First-principles data

1. gaseous Y(iPr-fmd)2, name: bis(N,N'-diisopropylformamidinato)yttrium: ωB97M-V//ωB97X-D3(BJ) E(cation, optimized) − E(cation, neutral geometry) -0.42 eV